Within MACE-MPA-0 (machine-learned potential), Al3 Pt2 Sr2 (#12) (remark: without LO-TO splitting) is found to have a highest Γ-point phonon frequency of 293 cm-1.
Within PBEsol, Mg1 Pt2 Si2 Y1 (#164) (remark: without LO-TO splitting) is found to have a highest Γ-point phonon frequency of 350 cm-1.
Within SevenNet-0 (machine-learned potential), As4 In5 P1 (#44) (remark: without LO-TO splitting) is found to have a highest Γ-point phonon frequency of 288 cm-1.
Ga2 La1 Sc1 (#225) was studied in PET-OMat-S (machine-learned potential) (remark: without LO-TO splitting), where its highest Γ-point phonon frequency equals 160 cm-1.
Cr1 Mn2 Si1 (#123) was studied in MACE-MPA-0 (machine-learned potential) (remark: without LO-TO splitting), where its highest Γ-point phonon frequency equals 272 cm-1.
Within EAM (force field), Ni1 Pt1 Ta4 (#124) (remark: without LO-TO splitting) is found to have a highest Γ-point phonon frequency of 264 cm-1.
Within PBEsol, Ge4 Ni3 Pd4 Ti1 (#111) (remark: without LO-TO splitting) is found to have a highest Γ-point phonon frequency of 307 cm-1.
Within PBEsol, Ba2 Se4 Ti1 (#139) (remark: without LO-TO splitting) is found to have a highest Γ-point phonon frequency of 236 cm-1.
Within PBEsol, Al1 Cu1 Mn1 Pt1 (#216) (remark: without LO-TO splitting) is found to have a highest Γ-point phonon frequency of 280 cm-1.
Within MACE-MPA-0 (machine-learned potential), MgTi2Ir2 (P4/mbm) (remark: without LO-TO splitting) is found to have a highest Γ-point phonon frequency of 275 cm-1.
Within PBEsol, Pd1 Pt4 Zr1 (#63) (remark: without LO-TO splitting) is found to have a highest Γ-point phonon frequency of 210 cm-1.
Cu4ZnAl (C2/m) was studied in PBEsol (remark: without LO-TO splitting), where its highest Γ-point phonon frequency equals 320 cm-1.
Co4 Ni1 Pd1 (#38) was studied in EAM (force field) (remark: without LO-TO splitting), where its highest Γ-point phonon frequency equals 296 cm-1.
Within EAM (force field), Au3 Cu1 Mg4 (#166) (remark: without LO-TO splitting) is found to have a highest Γ-point phonon frequency of 284 cm-1.
Co1 Ga3 Zr2 (#194) was studied in PBEsol (remark: without LO-TO splitting), where its highest Γ-point phonon frequency equals 304 cm-1.
Within PET-OMAD-S (machine-learned potential), Ga3 Y1 Zn1 (#107) (remark: without LO-TO splitting) is found to have a highest Γ-point phonon frequency of 267 cm-1.